DFT results

At the r²SCAN level, RbZn(NO2)3 in R3 shows a net spin moment of 0.00 μ_B/atom. At the r2SCAN+rVV10 level, LiHgSI in Pna21 shows a ρ of 5.44 g/cm^3, a signed distance to the hull of all other phases (positive above) of -8 meV atom⁻¹ and an E_coh of 2.53 eV atom⁻¹. According to r2SCAN+rVV10, 2H-MoSe2 in P63/mmc has a volume per atom of 20.9 A^3/atom. According to r2SCAN+rVV10, for the best-conducting or the mean polarisation, Ti₂InN MAX phase has an energy of the first plasmon for the polarisation of highest conductivity or averaged over polarisations of 14.55 eV. At the r²SCAN level, SrIrGe₃ in I4mm shows a volume per atom of 20.3 A^3/atom. At the r²SCAN level, LaNi₅H₄ in P3m1 shows a volume per atom of 9.6 A^3/atom. At the r²SCAN level, LaTcSi in P4/nmm shows a phonon-limited resistivity at 300 K along the most conductive direction (r2SCAN) of 68.66 uOhm cm, a resistivity anisotropy ρ_max/ρ_min (r2SCAN) of 1.33, a phonon-limited resistivity at 77 K from the Ziman formula (r2SCAN) of 14.06 uOhm cm, a phonon-limited (1/ρ)(dρ/dT) at T = 300 K from r2SCAN of 0.36 % per K, an electron transport lifetime τ_tr at 300 K (Drude model, r2SCAN) of 10.3 fs and a plasma energy ħω_p (r2SCAN) of 2.52 eV. At the r²SCAN level, Ru₂ZnSi in Fm3̄m shows a volume per atom of 12.7 A^3/atom. According to linear response in PBEsol, Pd4Ga3Si in R3 has a λ of 0.23. According to PET-OMAD, Hf₃AlN in Cmcm has an isochore slope dP/dT at 300 K computed with a machine-learned force field of 3.06 MPa/K. According to r2SCAN+rVV10, NaGaI₂ in Cmcm has a ΔE_f of -0.86 eV atom⁻¹. At the r²SCAN level, Pb₂BrCl₃ in P4̄m2 shows a computed direct band gap of 3.79 eV. According to r2SCAN, for the best-conducting or the mean polarisation, BaSb2Te5 in P4/mmm has an energy of the first plasmon for the polarisation of highest conductivity or averaged over polarisations of 4.43 eV. At the r2SCAN+rVV10 level, CsLiTe in Pmma shows a computed direct band gap of 2.13 eV. According to r2SCAN+rVV10, La₃Sb in Pm3̄m has a computed energy gap of 0.00 eV. According to r²SCAN, Y2PtSe2 in P-3m1 has a ΔE_f of -1.53 eV atom⁻¹. According to r2SCAN+rVV10 with independent particles and G0W0's gap, at 589 nm, HgGaBSe₄ in Pc (gap: G0W0, wavelength: 589, thickness: 500) has a n at 589 nm (for ħω < direct E_g) of 3.04 and a Δn at 589 nm (for hν < direct E_g) of 0.261. According to GGA-PBE, ThTc₂Al₃ in P6/mmm has an ω_p,min over all directions of 3.69 eV, a maximum plasma frequency over all directions of 6.57 eV, a v_F (rms) of 4.75 10⁵ m/s, a resistivity × mean free path (ρλ) of 10.7 10⁻¹⁶ Ω m², a ρλ along the best axis of 6.3 10⁻¹⁶ Ω m² and a ρλ along the worst axis of 16.5 10⁻¹⁶ Ω m². At the r2SCAN with spin-orbit coupling level, Na₂PbCl₆ in P312 shows a VB-edge spin splitting Δ_v from r2SCAN of 1 meV, an α_R (VBM, r2SCAN) of 0.02 eV Å, a r2SCAN spin splitting at the conduction band minimum of 0.000 meV, a Rashba coupling strength α_R at the bottom of the conduction band in r2SCAN of 0.00 eV Å and a valley splitting at the valence band maximum (r2SCAN) of 0.000 meV. At the r²SCAN level, KReO₄ in C2/m (remark: without LO-TO splitting) shows an ω_max(Γ) of 1007 1/cm. At the r²SCAN level, DyIrSi₂ in Cmcm shows a volume per atom of 17.8 A^3/atom. According to HSE, B2S3 in Cm has a computed direct band gap of 3.50 eV. According to vdW-DF3-opt2, LiZnP in F-43m has a ΔE_f of -0.58 eV atom⁻¹. According to r2SCAN, of the electrons alone, at long wavelengths, Rb2HgTe2 in Ibam has a birefringence δ of 0.351 and a refr. index of 2.233.